Crystal  Symmetry  System  Functional  ΔH_f [eV per atom]
orthorhombic LiCuO2  Pmmn, no. 59  -  DFT-r2SCAN  -1.23
monoclinic AlSbI6  C2/m, no. 12  -  r²SCAN+rVV10  -0.55
tetragonal KTi4O8  I4/m, no. 87  -  DFT-PBE  -2.91
hexagonal ytterbium(II) oxide  P63/mmc, no. 194  NSP calculation  DFT-r2SCAN  -2.93
Bi2ZnTe4  R3m  -  r²SCAN+rVV10  -0.29
orthorhombic RaCdSiTe4  I222, no. 23  -  HSE06+D3  -0.75
tetragonal MnFeNi2Sb2  P-4m2, no. 115  -  DFT-r2SCAN  -0.23
orthorhombic RaCd2As2  Pnma, no. 62  -  r²SCAN+rVV10  -0.74